Calculated properties

crystal; space group; theory; mean distance from Rb to its 7 nearest neighbours [Å]
monoclinic ordered Rb₀.₄Li₀.₆I; No. 12; PBEsol; 3.677